DFT results

compound	space group	method	calculated electronic band gap [eV]
B2 NbRu	Pm-3m	AM05+SOC	0.00